Simulation summary

[r²SCAN + T-matrix and Boltzmann transport] B1 MgO, Mn on the Mg site, neutral charge state, spin moment 5 μ_B, defect density 1×10²⁰ cm⁻³ (remark: this method missed its lab check; leaves out scattering by the defect's spin or reorientation): relative decrease in lattice thermal conductivity κ_L at 300 K = 15 %, additional thermal resistivity at 300 K = 3.3 m K/kW
[r2SCAN meta-GGA] anatase TiO₂ in #141, interstitial Mg (Mgᵢ) diffusion, path: the lowest for long-range travel, charge +2 (remark: not checked against measurements): lowest principal value of the migration dipole tensor, P_saddle − ⟨P_ground⟩ with the ground state averaged over its orientations (positive when it dilates the lattice) = -8.2 eV, second-largest eigenvalue of the migration dipole tensor P_sad − ⟨P_gs⟩, ground state averaged over its orientations, positive sign for dilation = 3.9 eV, highest principal value of the activation elastic dipole tensor (saddle point minus orientation-averaged ground state, positive for expansion) = 7.2 eV
[r²SCAN with a full core hole] a-InGaZnO₄ at a low density of 5.53 g/cm³, O atom (neighbours Zn at 1.87 Å (which has 4 O), In at 2.06 Å (5 O), In at 2.13 Å (6 O)), non-defective cell, melt-quench realization 2, spectrum broadened by 1 eV, photon energies calibrated using the experimental ZnO peak (remark: such values missed their lab check; a learned potential made the glass): O K-edge XANES onset energy at σ = 0.25 Mb = 531.63 eV, center of gravity of the O K-edge absorption from 528 to 548 eV = 538.26 eV, photon energy of the 1st of 2 absorption maxima at the oxygen K edge = 533.1 eV, photon energy of O K-edge absorption peak 2 of 2 = 537.4 eV
[PBE0-D3(BJ)//ωB97X-D3(BJ)] gas-phase silylation Ir(C2H4)2Cp + SiH4 → Ir(C2H4)2(SiH3) + CpH (remark: not checked against measurements): relative enthalpy ΔH of the singlet TS in step 1 of 2 at 298 K (separated reactants as zero) = 96.9 kJ mol⁻¹
[LC-ωPBE-D3(BJ)/SMD//B3LYP-D4 with no outer waters] aqueous conversion of [Ba(NO3)(H2O)8]⁺ (distorted capped square antiprismatic, singlet, ligand bound by 1 O) to [Ba(NO3)(H2O)6]⁺ (dodecahedral, singlet, ligand bound by 2 O), balanced by liquid water; ligand, in any protonation state: nitrate (remark: not checked against measurements): ΔG°(25 °C) = -22.9 kJ mol⁻¹
[CCSD(T)//PBE0-D3(BJ)] gas-phase reaction Mo(OMe)6 + H2O → Mo(OH)(OMe)5 + MeOH (remark: not checked against measurements): molar enthalpy of reaction, Δ_rH_m, at 298 K = 19.2 kJ mol⁻¹
[HISS + transition-state theory with a kT/h prefactor] unsaturated Si bond (backing atoms Ge, Ge, Si) in the vicinity of the boundary between HfO₂/SiO₂ and Si₀.₇₅Ge₀.₂₅(001) constrained to the Si in-plane lattice parameter, 0.6 Å into the Si0.75Ge0.25 from interface 4, the lower (001) face of Si0.75Ge0.25 against SiO2, total charge 0, reaction: Si-H → bare Si + H on a nearby anion (remark: one path at one site in one model; the same calculation in HSE06 missed its lab check): lg(k_f/s⁻¹), ZPE-corrected, at 125 °C = -19.3, lg(k_f/s⁻¹), ZPE-corrected, at 400 °C = -5.9
[rev-vdW-DF2] Co(CH₂CCH₂)(CO)₂ adsorbate on Co(0001) (remark: some starts fell apart, so it may be short-lived): nearest-neighbor distance from adsorbate Co to surface Co = 2.35 Å, shortest C-Co distance (adsorbate C, surface Co) = 1.87 Å, d_max(Co-C) within the adsorbate = 2.30 Å, d_max(C-C) within the adsorbate = 1.46 Å, d_Co–O of the adsorbed species = 1.97 Å, d_max(C-O) within the adsorbate = 1.26 Å
[transition-state theory on optB88-vdW//r²SCAN+rVV10] bare Ru(0001), (cyclopentadienyl)tris(dimethylamido)hafnium adsorbed on a full inhibitor layer of acetic acid (bound by AcOH → C2H3O2* + ½ H2; 7.6 per nm²), 1.57 nm² cell (remark: not checked against measurements; with estimated vibrations): decadic logarithm of the molecular desorption rate constant in s⁻¹ at 150 °C = 11.2, decadic logarithm of the molecular desorption rate constant in s⁻¹ at 250 °C = 12.7
[r²SCAN-D4//ωB97X-D3(BJ)] gas-phase dissociative electron attachment e⁻ + BH(NMe3) → BH⁻ + NMe3 (remark: not checked against measurements; a ground state's spin is unsure): thermochemical threshold at 0 K = 0.74 eV
[rev-vdW-DF2] hydroxylated monoclinic HfO2(-111), with 2.3 terminal OH and 2.3 bridging OH per nm², band of the C-C stretch of CH bonded to two C (the 2nd highest in wavenumber of 3 such; one mode per cell) at the reacting site after the step OH* + aniline → NHPh* + H2O, 1.3 nm² cell (remark: such values missed their lab check in r2SCAN+rVV10; the product may have lower forms): vibrational frequency in the harmonic approximation = 1337 cm^-1
[a collision-limit estimate on CCSD(T)//PBE0-D3(BJ)] gas-phase reaction Zr(NMe2)3(NSi2H6) → Zr(NMe2)3 + NSi2H6, NSi2H6: disilylamido (remark: not checked against measurements): log10 of the upper limit to the high-pressure-limit rate constant (s⁻¹) at 200 °C = -32.7, log10 of the upper limit to the high-pressure-limit rate constant (s⁻¹) at 300 °C = -23.6, log10 of the upper limit to the high-pressure-limit rate constant (s⁻¹) at 400 °C = -17.2
[r²SCAN + Boltzmann transport with a constant mean free path] Al₂Y in #227, DFT-r2SCAN optimised crystal structure (remark: this method missed its lab check): ordinary low-field Hall coefficient R_H at 295 K (negative for electrons) = 2.22 ×10⁻¹⁰ m³/C
[HSE06 hybrid DFT] wurtzite GaN in P63mc, As on N's site next to a vacancy of Ga, net spin 1 μB at charge 0 and 0 μB at charge -1 (remark: the same atoms are lower as another defect; it has rearranged away from the named sites; one charge is never the lowest (negative U); such values missed their lab check): Franck–Condon shift d_FC in charge state 0, from the geometry of charge state -1 = 1.69 eV, Franck–Condon shift d_FC in charge state -1, from the geometry of charge state 0 = 0.89 eV
[LAK + Landauer transport] Ni substituting for Al at the Σ3 (112)[1-10] symmetric tilt grain boundary in CsCl-type RuAl, 1.15 solute atoms per nm² (remark: the same calculation in r2SCAN missed its lab check on pure metals' clean boundaries; a lower, rearranged form isn't counted; may not be converged): excess specific resistance relative to the clean boundary = 0.132 fΩ m², specific resistance (resistance × area) = 0.829 fΩ m², average electron reflection coefficient = 53.1 %, area-normalised Landauer conductance, G/A = 0.6400 ×10¹⁵ S/m²
[DFT-LDA] wurtzite AlN alloyed with Gd at 8.33% of the cation sites, (0001) layer biaxially strained by +3%, one Al₄₄Gd₄N₄₈ quasirandom cell, no configurational averaging (remark: not checked against measurements): lattice constant a = 3.246 Å, lattice constant c = 4.879 Å